*Al(CH3)3Cl → *Al(CH3)3 + *Cl over Rh(100) by harmonic transition-state theory on r²SCAN+rVV10//rev-vdW-DF2 (remark: the same calculation in rev-vdW-DF2 missed its lab check on barriers; further bonds break past the saddle) => log10 of the forward rate constant in s⁻¹ at 200 °C 10.5, log10 of the forward rate constant in s⁻¹ at 300 °C 11.0, log10 of the forward rate constant in s⁻¹ at 400 °C 11.3, 300 °C reverse rate constant per site at unit coverages, log10(k/s⁻¹) -2.8
the reaction Ir(EtCp)(cod)* + O* → Ir(EtCp)* + cyclo[CH(O)CH2CH2CHCHCH2CH2CH]* on Ir(100), cod: 1,5-cyclooctadiene by harmonic transition-state theory on RPBE//rev-vdW-DF2 (remark: the path may rise further; only an estimate, as no saddle converged) => log10 of the site-normalized forward rate constant in s⁻¹ at unit coverages, 200 °C 3.4, log10 of the site-normalized forward rate constant in s⁻¹ at unit coverages, 300 °C 4.9, log10 of the site-normalized forward rate constant in s⁻¹ at unit coverages, 400 °C 5.9, 300 °C reverse rate constant per site at unit coverages, log10(k/s⁻¹) -12.3